r2SCAN run on Yb2S3 (space group Pnma) finished: mean net atomic charge of Yb from Bader analysis = 1.83 e, mean net atomic charge of S from Bader analysis = -1.22 e
r2SCAN run on β-copper tetraborate finished: m_e* along a = 8.8 mₑ, electron effective mass along the c axis = 9.9 mₑ, electron effective mass along b = 24 mₑ
r2SCAN run on Na4Y3NpS8 (space group R-3m) finished: computed E_gap = 0.98 eV
r2SCAN run on Ca4MnTa3N8 (space group R-3m) finished: magnetic moment = 0.29 μB/atom
r2SCAN run on Rh2Au3Zn4 (space group P-3m1) finished: D(E_F) with spin-orbit interaction = 0.24 per eV per atom
r2SCAN run on ScInS2 (space group R-3m) finished: 3d-projected electron count per Sc site in the occupied bands = 1.6, 5s-projected electron count per In site in the occupied bands = 1.8, normalized first moment of the occupied In 5s projected density of states about the VBM = -3.70 eV, 5p-projected electron count per In site in the occupied bands = 1.0, 3p-projected electron count per S site in the occupied bands = 4.8, normalized first moment of the occupied S 3p projected density of states about the VBM = -3.44 eV
r2SCAN run on PdPt3In4 (space group R3) finished: D(E_F) with spin-orbit interaction = 0.28 per eV per atom
r2SCAN run on Cs3Rh2H9 (space group P63/mmc) finished: Bader volume averaged over Cs sites = 39.4 Å³, Bader volume averaged over Rh sites = 18.8 Å³, Bader volume averaged over H sites = 10.1 Å³
r2SCAN shifted to the HSE06 gap run on Sr3MoO6 (space group R-3) finished: static index of refraction (electronic only) = 2.01, optical permittivity ε_opt = 4.05, real part of the complex refractive index at 589 nm = 2.09, Δn (long-wavelength limit) = 0.027, optical anisotropy Δn (589 nm) = 0.030, Abbe number = 18
r2SCAN+rVV10 run on C12H11I2N2ORh (space group P-1) finished: distance to the convex hull = 212 meV/atom, E_coh per atom = 4.92 eV/atom, ρ = 2.56 g/cm3, formation energy with SOC = -0.115 eV/atom
r2SCAN run on CaLaNi4Ge4 (space group P4/mmm) finished: bulk modulus B = 104 GPa
r2SCAN+rVV10 run on C8H7N3O2 (space group P-1) finished: 2p-projected electron count per C site in the occupied bands = 2.6, normalized first moment of the occupied C 2p projected density of states about the VBM = -5.36 eV, 1s-projected electron count per H site in the occupied bands = 0.7, normalized first moment of the occupied H 1s projected density of states about the VBM = -5.73 eV, 2p-projected electron count per O site in the occupied bands = 4.4, normalized first moment of the occupied O 2p projected density of states about the VBM = -4.70 eV
r2SCAN+U run on Ba2Cu3O4Br2 (space group I4/mmm) finished: E_VBM − E_VBM(opposite spin) = 0.86 eV, spin splitting between the conduction band edges = 0.02 eV
r2SCAN run on Ba3MgAg (space group Cmcm) finished: ΔH_f = -0.07 eV/atom
r2SCAN+rVV10 run on C9H10N4O3 (space group P-1) finished: Bader volume averaged over C sites = 9.1 Å³, Bader volume averaged over H sites = 4.5 Å³, Bader volume averaged over O sites = 16.1 Å³, Bader volume averaged over N sites = 13.5 Å³
r2SCAN run on Ca2LaSnO (space group P4/mmm) (remark: metallic, and in good metals electrons carry most of the heat) finished: Pugh ratio (K/G) = 1.62, longitudinal sound velocity = 4.88 km s⁻¹, S-wave velocity V_S = 2.84 km s⁻¹, average sound speed v_avg = 3.15 km s⁻¹, characteristic Debye temperature Θ = 326 K, theoretical minimum κ_L = 0.71 W/(m·K)
r2SCAN with spin–orbit coupling run on strontium metavanadate (SrV2O6) (space group C222) finished: SOC-induced valence-band spin splitting = 0.00 meV, spin splitting of the conduction band = 0.00 meV
r2SCAN run on Sr2AuGa4Ge3 (space group P-4m2) finished: 5d-projected electron count per Au site in the occupied bands = 9.6, centre of gravity of the occupied Au 5d states with respect to the Fermi energy = -5.02 eV, 4s-projected electron count per Ga site in the occupied bands = 1.3, centre of gravity of the occupied Ga 4s states with respect to the Fermi energy = -6.49 eV, 4p-projected electron count per Ga site in the occupied bands = 2.2, centre of gravity of the occupied Ga 4p states with respect to the Fermi energy = -3.89 eV
r2SCAN+rVV10 run on MgZrBi2 (space group P4/mmm) finished: perceptual lightness L* = 79, redness (a*) = 1, CIELAB yellow-blue coordinate b* = -2, chroma in the CIE L*a*b* colour space = 3
r2SCAN run on BiMgVO5 (space group P21/c) finished: G-modulus = 43.8 GPa, Young's modulus E = 111 GPa, Poisson's ratio (μ) = 0.27, ρ = 5.44 g/cm3, bulk modulus of elasticity = 77.6 GPa, A^U = 0.46; vs measured: density = 5.455 g/cm³ (powder, calculated from X-ray cell, X-ray diffraction)
r2SCAN+U+rVV10 run on NaTl3Mn2Br9 (space group P-3m1) finished: average volume per atom = 29.6 Å³ per atom
r2SCAN+U run on PaMo4O12 (space group I4/mmm) finished: absolute local spin moment on Pa including SOC = 0.15 Bohr magnetons, absolute local spin moment on Mo including SOC = 0.74 Bohr magnetons, spin contribution to the total magnetic moment with SOC = 4.98 μB per formula unit
HSE06 run on Ca4RhO6 (space group R-3c) finished: computed direct band gap = 1.46 eV
r2SCAN run on Ni9Zn2Sn (space group P4/mmm) finished: 450 nm reflectance = 59 %, 550 nm reflectance = 66 %, 633 nm reflectance = 67 %, 650 nm reflectance = 67 %